Calculated properties

Task: estimate the DFT-PBEsol result for Sr6Si4Sb7Se [No. 2] (mid pair).
Answer: pairwise interaction energy ΔE_int (positive = repulsive) 0.017 eV